{"compound": "monoclinic Te2S", "space_group": "C2", "method": "PBE+D3", "remark": "doubtful: it includes the strain energy of another functional's geometry", "mixing enthalpy (reference states: S and Te, both in space group P3121) [meV atom⁻¹]": 21.41}